DFT results

Task: estimate the r²SCAN+rVV10 result for HfCp2Me2 adsorbed on TiN(111), with a full layer of NH in the places of the next N (adsorbed without dissociation, 1.08/nm²) (remark: an idealized termination).
Answer: shortest non-bonded adsorbate H to surface H distance 2.03 Å and largest-magnitude change in Hf-C bond length on adsorption (signed) 0.034 Å

Task: estimate the r²SCAN+rVV10 result for Mo(NMe2)4 adsorbed on β-Si3N4(0001) with 6.0 F and 6.0 NH per nm² (adsorbed without dissociation, 0.67/nm²).
Answer: shortest non-bonded adsorbate H to surface H distance 2.16 Å

Q: What does r²SCAN+rVV10 give for SnEt4 adsorbed on hydroxylated α-Al2O3(0001), with 15.3 bridging OH per nm² (adsorbed without dissociation, 0.73/nm²)?
A: The shortest non-bonded adsorbate H to surface H distance is 1.90 Å.

Task: estimate the r²SCAN+rVV10 result for Zr(NEtMe)4 adsorbed on Si(111), with one H on each top Si atom (coverage 0.65 per nm², intact).
Answer: shortest non-bonded adsorbate H to surface H distance 2.19 Å, largest-magnitude change in Zr-N bond length on adsorption (signed) -0.023 Å and largest-magnitude change in C-H bond length on adsorption (signed) -0.010 Å